Compound, Space group, System, Method, Remark, Transition level above valence band (+3/+2) [eV], Transition level below conduction band (+3/+2) [eV], Transition level above valence band (+2/+1) [eV], Transition level below conduction band (+2/+1) [eV], Transition level above valence band (+1/0) [eV], Transition level below conduction band (+1/0) [eV]
MgZrN2, I4_1/amd, nitrogen vacancy, r2SCAN with HSE06 band edges, further charges may be stable, 0.78, 0.82, 1.52, 0.07, 1.59, 0.00